Computed values

## Sr3LaCo2Ta2O12 in Pm
r2SCAN+U shifted to the HSE06 gap results
refractive index at long wavelengths: 2.14
electronic permittivity: 4.59
refractive index at 589 nm: 2.26
birefringence at long wavelengths: 0.125
birefringence at 589 nm: 0.247
onset of direct absorption at 1 per μm: 2.38 eV

## C12H2F8N2 in P21/c
r2SCAN+rVV10 shifted to the HSE06 gap results
refractive index at long wavelengths: 1.85
electronic permittivity: 3.41
refractive index at 589 nm: 1.97
birefringence at long wavelengths: 0.679
birefringence at 589 nm: 0.864
Abbe number: 6.8

## Ba(OH)Br in P63mc
r2SCAN shifted to the HSE06 gap results
refractive index at long wavelengths: 1.70
electronic permittivity: 2.89
refractive index at 589 nm: 1.73
birefringence at long wavelengths: 0.012
birefringence at 589 nm: 0.011
Abbe number: 40

## LiSnF3 in R3m
r2SCAN shifted to the HSE06 gap results
refractive index at long wavelengths: 1.73
electronic permittivity: 2.99
refractive index at 589 nm: 1.77
birefringence at long wavelengths: 0.038
birefringence at 589 nm: 0.048
Abbe number: 27

## AcI2Br in Cmcm
r2SCAN+rVV10 shifted to the HSE06 gap results
refractive index at long wavelengths: 2.09
electronic permittivity: 4.37
refractive index at 589 nm: 2.16
birefringence at long wavelengths: 0.103
birefringence at 589 nm: 0.121
Abbe number: 22

## BiNpBr6 in C2/m
r2SCAN+rVV10 shifted to the HSE06 gap results
refractive index at long wavelengths: 2.12
electronic permittivity: 4.49
refractive index at 589 nm: 2.27
birefringence at long wavelengths: 0.194
birefringence at 589 nm: 0.379
onset of direct absorption at 1 per μm: 2.68 eV

## C2H6BiN9OS in P-1
r2SCAN shifted to the HSE06 gap + SOC results
refractive index at long wavelengths: 2.05
electronic permittivity: 4.18
refractive index at 589 nm: 2.16
birefringence at long wavelengths: 0.572
birefringence at 589 nm: 0.655
Abbe number: 11

## Cs2Cu2GeBr6 in C2/m
r2SCAN+rVV10 shifted to the HSE06 gap results
refractive index at long wavelengths: 2.15
electronic permittivity: 4.62
refractive index at 589 nm: 2.38
birefringence at long wavelengths: 0.063
birefringence at 589 nm: 0.065
onset of direct absorption at 1 per μm: 2.31 eV

## Rb2NaRhH6 in P-3m1
r2SCAN shifted to the HSE06 gap results
refractive index at long wavelengths: 1.69
electronic permittivity: 2.84
refractive index at 589 nm: 1.73
birefringence at long wavelengths: 0.012
birefringence at 589 nm: 0.016
Abbe number: 24

## Ba2CaPd3O6 in Fmmm
r2SCAN shifted to the HSE06 gap results
refractive index at long wavelengths: 2.23
electronic permittivity: 4.97
refractive index at 589 nm: 2.32
birefringence at long wavelengths: 0.067
birefringence at 589 nm: 0.080
Abbe number: 17

## C16H14Cl2Cu2N2O2 in P21/c
r2SCAN+rVV10 shifted to the HSE06 gap results
refractive index at long wavelengths: 1.87
electronic permittivity: 3.51
refractive index at 589 nm: 1.97
birefringence at long wavelengths: 0.194
birefringence at 589 nm: 0.254
Abbe number: 8.2

## Y4TeSe5 in C2/m
r2SCAN+rVV10 shifted to the HSE06 gap results
refractive index at long wavelengths: 2.59
electronic permittivity: 6.71
refractive index at 589 nm: 2.83
birefringence at long wavelengths: 0.135
birefringence at 589 nm: 0.166
onset of direct absorption at 1 per μm: 2.36 eV

## InHfRuO6 in P42nm
r2SCAN shifted to the HSE06 gap results
refractive index at long wavelengths: 2.39
electronic permittivity: 5.72
refractive index at 589 nm: 2.60
birefringence at long wavelengths: 0.077
birefringence at 589 nm: 0.018
onset of direct absorption at 1 per μm: 2.34 eV

## Cu3TaTeS3 in R3m
r2SCAN shifted to the HSE06 gap results
refractive index at long wavelengths: 2.61
electronic permittivity: 6.80
refractive index at 589 nm: 2.83
birefringence at long wavelengths: 0.084
birefringence at 589 nm: 0.118
onset of direct absorption at 1 per μm: 3.07 eV

## CaCuTeF in P4/nmm
r2SCAN shifted to the HSE06 gap results
refractive index at long wavelengths: 2.58
electronic permittivity: 6.63
refractive index at 589 nm: 2.80
birefringence at long wavelengths: 0.090
birefringence at 589 nm: 0.146
onset of direct absorption at 1 per μm: 2.80 eV

## Bi2Ge2O7 in C2/m
r2SCAN shifted to the HSE06 gap results
refractive index at long wavelengths: 2.05
electronic permittivity: 4.20
refractive index at 589 nm: 2.11
birefringence at long wavelengths: 0.097
birefringence at 589 nm: 0.108
Abbe number: 24